Simulation summary

HSE06 hybrid DFT gives the (0 1 0) face of SnO(SO4) (space group C2/c, no. 15) (terminated by 2 O over S, 2 O, O and 2 Sn, from the bulk band edges) an IP of 12.15 eV.

HSE06 hybrid DFT predicts that the Heusler Ru2TiSn (1 1 0) surface (space group Fm-3m, no. 225) (terminated by Ru2TiSn over Ru2TiSn, from the bulk band edges) has an IP of 3.90 eV.

r2SCAN meta-GGA predicts that the (001) surface of Nb2RuPdSn2 (space group I-42d) (ending in RuPd over Nb2Sn2, from the bulk band edges) has an IP of 4.35 eV.

HSE06 hybrid DFT predicts that the (11-20) surface of BaSrCaMgSi2O8 (space group P3m1) (ending in 2 O over BaSrCaMgSi2O4, from the bulk band edges) has an IP of 7.10 eV.